NaFeH3 (space group P63/mmc) (spins up-up-down-down) was studied in PBEsol, where its calculated energy gap equals 0.15 eV.
Ti4CoCu8Al3 (space group P4/mmm) (at 8 GPa) was studied in HSEsol (remark: doubtful: the cell isn't fully relaxed), where its electronic DOS in a window of about ±0.4 eV centered on the Fermi energy equals 0.389 states/eV per atom, its spin polarisation of the electronic states near the Fermi level equals 6.13 % and its largest single-site spin moment (m_max) equals 2.185 Bohr magnetons.
LaCr2Si2 (space group I4/mmm) (+0.8% uniaxial strain along [110]) was studied in PBEsol+DMFT, where its largest long-lived d-shell local moment in the paramagnetic state equals 2.475 Bohr magnetons and its maximum short-time (τ = 0) d-shell moment equals 3.055 Bohr magnetons.
Within r2SCAN+rVV10, B2 FeSi (+0.5% biaxial strain in the (111) plane) is found to have a calculated energy gap of 0.00 eV. As measured, unstrained FeSi (ε, B20, P213) has a band gap of 0.06 eV.